We ran rev-vdW-DF2//r2SCAN+rVV10 on MoCl5 adsorbed on methylated a-SiO₂ slab modeling SiOCH, bearing 2.8 Si-CH₃ groups and 1.4 OH groups per nm² (1.45 nm² cell) (remark: not checked against measurements; one patch of a glass that a learned potential made; the slab may have a lower form) and found that its adsorption energy for molecular (undissociated) adsorption, negative if favorable is -0.65 eV. When a surface Mo atom (bonded to H and 10 Mo, and to 2 C and Mo of the adsorbate; 0.1 Å above the adsorbate-free surface's top heavy atom) beside reacted Mo(C6H6)2 (split into C12H11Mo (on Mo) and H (on Mo)) on uncovered (110) face of molybdenum (coverage 0.89 per nm²) is calculated with PBEsol ΔSCF on r2SCAN+rVV10 geometries (remark: its lab check passed, but had no case like this; other products may be lower), the Mo 3d5/2 BE (vs. E_F, one-point calibration to experiment) is 227.96 eV and the Mo 3d5/2 BE shift from the substrate signal is 0.06 eV. When wurtzite-type Al₀.₆₇Sc₀.₃₃N with lutetium substituted on 2.08% of the cation sites (stress-free, one quasi-random Al31Sc16LuN48 cell) is calculated with r2SCAN meta-GGA, the longitudinal sound velocity v_33^D is 8.52 km/s. When rs-MgO ((111) film clamped to the lattice of NbN, space group R-3m) is calculated with r2SCAN+rVV10 (remark: not checked against measurements), the total-energy difference (strained minus stress-free cell) is 118.4 meV per formula unit, the average in-plane normal stress (positive in tension) is 18.1 GPa and the ε_biaxial (positive in tension) is 5.20 %. We ran harmonic transition-state theory on r2SCAN+rVV10//rev-vdW-DF2 on the surface step N₂H₄* + Cl* → NH₂NH* + HCl* on the (111) face of copper (remark: the same calculation in rev-vdW-DF2 missed its lab check on barriers; a lower minimum than the products' lies just after the saddle) and found that its log10(k_rev/s⁻¹) at 300 °C, per site at unit coverages is 12.0. We ran B3LYP-D4/C-PCM on the second intermediate in the aqueous cleavage of the Ge-Ge bond of GeHF2-GeH3 (a cluster model of germanium) by F⁻ (3 further explicit waters, etchant at 1 mol/L, associative path; at this point: adduct) and found that its Ge(central)–Ge(leaving) bond length is 2.482 angstrom, its Ge–O bond distance (new bond) is 2.221 angstrom and its ∠(new ligand–central atom–leaving group) is 91 degrees. When an O atom (of a hydroxyl; neighbours Zn at 1.94 Å (which has 4 O), In at 2.15 Å (5 O), In at 2.30 Å (5 O); H at 1.016 Å; 1.02 Å from the defect) at interstitial H (charge +1; as a hydroxyl; nearest metals In at 2.5 Å, Ga at 2.5 Å, Zn at 2.5 Å, In at 2.5 Å and In at 3.0 Å) in amorphous InGaZnO₄ is calculated with r2SCAN ΔSCF (remark: a learned potential made the glass; without the cell's charged background, about 0.2 eV higher per unit of positive charge), the O 1s XPS binding energy shift vs. the mean over O atoms in the defect-free film is 1.45 eV. When a nearest-neighbor N_O–Hᵢ pair in C-type yttrium oxide (charge 0, atom: O with 4 Y at 2.23 to 2.37 Å, 2.9 Å from the defect) is calculated with r2SCAN ΔSCF (remark: such values missed their lab check), the O 1s core-level binding energy shift from the defect-free crystal is -0.09 eV, the initial-state contribution to the O 1s core-level shift relative to the perfect crystal is -0.05 eV and the ΔE_B(O 1s) due to final-state effects (vs. the pristine host) is -0.04 eV. We ran TASK on r2SCAN geometries on As-substituted 3C-SiC (F-43m) at a doping level of 1.8×10²¹ atoms/cm³ (3.7% of Si lattice positions) (periodic array of neutral dopants, at the undoped r2SCAN lattice, no spin-orbit coupling) (remark: not checked against measurements) and found that its E_F − E_C (rigid-band approximation, undoped host at the same electron concentration) is 0.761 eV and its Fermi-level DOS of the undoped crystal in the rigid-band approximation (RBA) at the same electron density n is 4e+21 per eV per cm³. When a Cl atom (bonded to Si; Cl-Si 2.28 Å; one of 2 alike) of intact adsorbed Si2Cl6 on β-Si3N4(0001) with 6.0 NH2 and 6.0 NH per nm² (coverage 0.67 per nm²) is calculated with r2SCAN ΔSCF on r2SCAN+rVV10 geometries (remark: not checked against measurements), the chemical shift ΔE_b of the chlorine 2p3/2 binding energy relative to chlorine bonded to silicon in Si₂Cl₆ vapour is -4.13 eV, the Cl 2p3/2 initial-state shift vs. Si-bound Cl in Si₂Cl₆(g) is -2.85 eV and the final-state effect on the Cl 2p3/2 core-electron binding energy shift from Cl bonded to Si in gaseous Si₂Cl₆ is -1.28 eV. When an In atom (bonded to 6 O at 2.06 to 2.61 Å) in amorphous In-Ga-Zn oxide (In:Ga:Zn = 5:1:3) (defect-free, quenched sample 3) is calculated with LAK on r2SCAN geometries (remark: such values missed their lab check, which had only other elements; a learned potential made the glass), the quadrupole coupling constant C_Q of ¹¹⁵In is -272 MHz. When the wet-etch step in which HCl in water breaks the In-N bond of the InN cluster model InCl₂(H₂O)-NH₂ (3 further explicit waters, etchant at 1 mol/L, its parts already together, a path on which the metal first binds the new group) is calculated with LC-ωPBE-D3(BJ)/SMD//B3LYP-D4 (remark: this method missed its lab check; the metal has fewer neighbors than in many solids, so may react far more easily than its film; the metal may hold too few waters; ωB97M-V's barriers on metals are below measured ones), the maximum Gibbs energy rise from the reactants or any minimum to a later transition state at 25 °C is 50.8 kJ mol⁻¹ and the log10 of the pseudo-first-order Eyring rate constant per bond in s⁻¹ at 25 °C and 1 mol/L preassociated etchant is 3.9. We ran r2SCAN-D4//ωB97X-D3(BJ) on gaseous Ge(SH) (name: (sulfanyl)germanium) (remark: not checked against measurements) and found that its first vertical ionization energy is 7.53 eV, its adiabatic ionisation potential (AIP) is 7.48 eV, its vertical first electron affinity is 0.90 eV, its EA (adiabatic) is 1.06 eV and its VDE (anion) is 1.19 eV. We ran r2SCAN+rVV10 with HSE06 band edges on Se on Te's site in alpha-GeTe (R3m) (with the pure elements as reservoirs) (remark: not checked against measurements) and found that its defect formation energy E^f for a mid-gap Fermi level is -0.22 eV and its most stable charge state with the Fermi level at midgap is 0.00 e. When Ag impurity in hexagonal tantalum nitride (P6̄m2) (rich limits set by the pure elements or spontaneous vacancies, ignoring other compounds) is calculated with optB86b-vdW on r2SCAN geometries (remark: the same calculation in r2SCAN missed its lab check; may not be converged with the cell's size; this route is in doubt), the activation energy for N-vacancy-mediated diffusion at equilibrium under Ta-rich conditions, referenced to the most stable site is 9.52 eV and the equilibrium E_a for N-vacancy-assisted diffusion from the ground-state site, N-rich is 17.53 eV. When gas-phase abstraction from TaBr₅ by SiH₃ to form TaBr₄ and SiH₃Br is calculated with ωB97X-D3(BJ), the change in entropy from reactants to products at 298 K and 1 bar is 16.5 J/(mol K) and the zero-point energy correction to the reaction enthalpy is 9.2 kJ mol⁻¹. When the gas-phase dissociative ionization e⁻ + ZnMe(OPh) → Zn(OPh)⁺ + CH3 + 2 e⁻ is calculated with B2GP-PLYP-D3(BJ)//ωB97X-D3(BJ) (remark: not checked against measurements; a ground state's spin is unsure), the thermochemical threshold E_th(0 K) is 10.79 eV. When Ni(EtCp) adsorbed on Ni/Si-terminated NiSi(111) is calculated with rev-vdW-DF2, the d_min(Ni–Si), adsorbate Ni to surface Si is 2.29 angstrom, the d_min(Ni_ads-Ni_surf) is 2.61 angstrom, the longest C-C bond length in the adsorbate is 1.53 angstrom and the maximum Ni-C bond length within the adsorbate is 2.21 angstrom. When the Σ21 (111) twist grain boundary in rock-salt MgO is calculated with r2SCAN meta-GGA (remark: from thin grains and few k-points, so it can be tenths of an eV off; the two grains' band edges are offset, which narrows the gap), the E_HO − E_VBM(bulk) is 0.03 eV and the lowest unoccupied level relative to the bulk conduction band minimum is -0.07 eV. We ran DFT (PBEsol) on wurtzite AlN with Zn on 8.33% of the cation sites and Zr on 8.33% of the cation sites ((0001) film at -1% biaxial strain, one quasi-random Al40Zn4Zr4N48 cell) (remark: the same calculation in r2SCAN+rVV10 missed its lab check) and found that its square of the thickness-mode electromechanical coupling factor k_t is 7.3 %. When the dissociation of InFI₂ into InI₂ and F in the gas phase is calculated with PBE0-D3(BJ)//ωB97X-D3(BJ) (remark: not checked against measurements), the dissociation energy at 0 K is 4.27 eV. We ran ωB97X-D3(BJ) on gaseous RhCp(py) (name: (cyclopentadienyl)(pyridine)rhodium) and found that its Rh partial atomic charge (Hirshfeld) is 0.34 e, its net Hirshfeld charge on the C₅H₅ ligand is -0.11 e and its Hirshfeld charge on the pyridine ligand is -0.23 e. When an O atom (bonded to 1 In and 3 Zn at 1.94 to 2.09 Å) in non-crystalline In–Ga–Zn oxide with [In]:[Ga]:[Zn] = 1:3:6 (defect-free, quenched sample 3) is calculated with r2SCAN with semicore states (remark: such values missed their lab check; a learned potential made the glass), the ¹⁷O NMR quadrupolar coupling parameter C_Q is 2.20 MHz. We ran HSE06 on r2SCAN+rVV10 geometries on wurtzite-type GaN with indium substituted on 33.3% of the cation sites ((0001) film at +1% biaxial strain, one quasi-random Ga32In16N48 cell, uniform polarization reversal through the layered hexagonal structure) and found that its calculated energy band gap (at the transition state) is 2.29 eV. When the gas-phase electron-impact dissociative ionization NiBr + e⁻ → Br⁺ + Ni + 2e⁻ is calculated with r2SCAN-D4//ωB97X-D3(BJ) (remark: not checked against measurements; includes a large, rough spin-orbit shift; an electronic state is unsure), the thermochemical threshold E_th(0 K) is 15.15 eV. When an I atom (bonded to Hf; one of 4 alike) of intact adsorbed HfI4 on silicon (100) surface (2×1) whose dimers each carry one hydrogen atom and one OH group, with all the groups on the same side of the row (coverage 0.85 per nm²) is calculated with r2SCAN on r2SCAN+rVV10 geometries, the ground-state q_Bader(I) is -0.50 e, the Bader charge of I with the core hole (hole charge included) is 0.14 e, the change in adsorbate Bader electron population from the ground state to the core-hole state (overestimates electron transfer) is 0.15 and the difference between the highest and lowest initial-state I 3d5/2 shifts of like atoms is 0.49 eV. When Co(PF₃)₃(ads) → Co(PF₃)₂(ads) + PF₃(ads) on mixed-terminated (Al/Co) CoAl(110) is calculated with rev-vdW-DF2 (remark: this method missed its lab check; the program warned about an electronic state; the barrier may be far too high, as the path may not begin at the reactant's lowest pose; only an estimate, as no saddle converged), the forward barrier E_a,fwd, referenced to the adsorbed reactant is 0.36 eV. We ran B3LYP-D4/C-PCM on the first intermediate formed when OH⁻ cleaves the Si-N bond of Si(OH)₃-NH₂ (a silicon nitride model cluster) in water (4 further explicit waters, etchant at 1 mol/L, associative path; at this point: adduct) and found that its Si-N bond distance (bond to the leaving group) is 1.755 angstrom. We ran optB88-vdW//r2SCAN+rVV10 on the reaction [C4H9S]* + HfCl4 → Cl* + [C4H9S]HfCl3 at a full inhibitor layer of butanethiol (bound by BuSH + OH* → C4H9S* + H2O; 3.0 per nm²), less one molecule per cell, on hydroxylated m-ZrO₂(1̄11) with 4.5 bridging OH/nm² (1.33 nm² cell) (remark: not checked against measurements; from a constrained structure, not a true saddle; the products lie above the transition state; the top may be a constrained point on the way into the layer) and found that its transition-state level, with the zero of energy at the separated reactants is -1.04 eV. When an O atom (bonded to 4 Zn at 1.91 to 2.03 Å) in a-Ga-Zn-O (cation ratio Ga:Zn = 1:2) (defect-free, quenched sample 2) is calculated with r2SCAN meta-GGA (remark: such values missed their lab check; a learned potential made the glass), the ¹⁷O NMR quadrupolar coupling parameter C_Q is 1.28 MHz and the η_Q is 0.87. When Si on B's site at the coherent twin boundary on (111) in BAs (F-43m) (a rotation twin, charge +1, relative to its site in the bulk on the polar fault's lower-energy side) is calculated with PBEsol on rescaled r2SCAN geometries (VASP) (remark: not checked against measurements; uncertain by about 0.005 eV from the potential step across the fault), the site energy E_site in hexagonal (ABA) stacking at a distance of 1.1 Å from the central plane of the fault in the anion-face direction is -0.056 eV and the site energy ΔE in a cubic stacking environment, 1.7 Å from the centre of the planar defect towards the cation-terminated face is -0.008 eV. When gaseous Ti(MeCp)Br3⁺ (doublet, cation of: tribromo(methylcyclopentadienyl)titanium) is calculated with ωB97X-D3(BJ), the Ti partial atomic charge (Hirshfeld) is 0.30 e, the sum of Hirshfeld atomic charges over the MeCp ligand is 0.70 e, the algebraically smallest Hirshfeld charge of an individual bromine atom is -0.02 e, the highest net charge on an individual bromine atom from Hirshfeld population analysis is 0.05 e, the Hirshfeld spin on Ti is 0.04 and the Hirshfeld ρ_spin(MeCp) is 0.71.